Simulation summary

When the point defect Mn_Cu (site 1 of 3) in hexagonal AuCu6Sn5 intermetallic [P-6m2] (on 1 of 18 sublattice sites) is calculated with r2SCAN+rVV10, the density of states within about 0.4 eV of the Fermi energy is 0.361 states/eV per atom, the spin polarization near the Fermi level is -5.57 %, the M_tot per cell is 3.548 Bohr magnetons and the maximum site-projected spin moment is 3.558 Bohr magnetons. When the (100) facet of tetragonal rubidium nickel oxide (Rb3NiO2) [P42/mnm] (9.3 Å thick layer) is calculated with GGA-PBEsol, the calculated Eg is 0.00 eV.